Calculated properties

## amorphous InGaZnO<sub>4</sub> (a-InGaZnO<sub>4</sub>), In atom (bonded to 6 O; 2.94 Å from the defect) at interstitial H (charge -1; as H on metal; nearest metals Ga at 1.8 Å, In at 2.0 Å, Ga at 2.9 Å, In at 2.9 Å and In at 3.0 Å)
r2SCAN results
remark: such values missed their lab check, which had only other elements; a learned potential made the glass; usually not the lowest form at this charge; the sign means little, as η is near 1
quadrupole coupling C_Q of ¹¹⁵In: 135 MHz
field-gradient asymmetry η: 1

## amorphous In<sub>2</sub>O<sub>3</sub> (a-In<sub>2</sub>O<sub>3</sub>), In atom (bonded to 5 O; 3.52 Å from the defect) at an O vacancy (charge +2; the missing O was bonded to 4 In; nearest metals In at 2.1 Å, In at 2.2 Å, In at 2.3 Å, In at 2.7 Å and In at 3.5 Å)
HSE06 on r2SCAN geometries results
remark: such values missed their lab check, which had only other elements; a learned potential made the glass; the structure isn't a minimum in HSE06; includes a lasting rearrangement of the glass
quadrupole coupling C_Q of ¹¹⁵In: 209 MHz